Computed values

PtCo5Al6 in Cmmm by DFT-PBEsol → near-Fermi-level density of states (DOS, window half-width ≈ 0.4 eV) 0.501 states/eV per atom, spin polarisation near the Fermi level 21.80 %, Hill shear modulus 76.10 GPa, E_VRH 201.6 GPa, largest on-site spin moment 0.339 μB, Poisson's ratio (Hill) 0.325
MnO4 in P2/m, spins alternating (100) planes by TM → near-Fermi-level density of states (DOS, window half-width ≈ 0.4 eV) 0.429 states/eV per atom, largest on-site spin moment 2.093 μB
Au7In2Ga2 in No. 12 by MGGAC → near-Fermi-level density of states (DOS, window half-width ≈ 0.4 eV) 0.269 states/eV per atom
BaCoBi2 in Cmcm, no spin by vdW-DF-cx → near-Fermi-level density of states (DOS, window half-width ≈ 0.4 eV) 0.869 states/eV per atom